Computed values

According to HISS, cubic MoCu (Pm-3m) (remark: doubtful: it includes the strain energy of another functional's geometry) has a total-energy difference E − E_Pmma of 329.2 meV atom⁻¹. According to HSE06, Sc2Bi2TeSe (P4mm) (+1% biaxial strain in the (100) plane) has a volume of 26.2 Å³/atom.